Calculated properties

Mg3CdSeS3 (space group Pmm2, No. 25) | GLLB-SC | effective mass of electrons 0.28 m_e
Sr2HfZrS4O2 (space group C2/m) | DFT (LDA) | effective mass of electrons 0.27 m_e
CuCoHf2Ge2 (space group R3m, No. 160) | DFT-PBE | effective mass of electrons 0.48 m_e
CdSrF4 (space group P4/mmm, No. 123) | vdW-DF | effective mass of electrons 0.53 m_e
Au2K10AsP3 (space group P3m1, No. 156) | DFT-PBEsol | effective mass of electrons 0.27 m_e
ZnCdMgO3 (space group P3m1, No. 156) | vdW-DF-C09 | effective mass of electrons 0.16 m_e
Zn4Be2Te2SSe3 (space group Cm, No. 8) | DFT-PBE | effective mass of electrons 0.17 m_e
InSbSeTe2 (space group R3m, No. 160), 2D sheet, 2 monolayers | PBE+D3(BJ) | effective mass of electrons 0.29 m_e
ScInN2 (space group P3m1) | DFT-PBE | effective mass of electrons 0.20 m_e
SnMg2SiO6 (space group Cc, No. 9) | DFT (LDA) | effective mass of electrons 0.38 m_e
TiZrSrBaO6 (space group Pmmm, No. 47) | DFT-PBE | effective mass of electrons 0.60 m_e
AlInO3 (space group R3, No. 146) | DFT-PBEsol | effective mass of electrons 0.28 m_e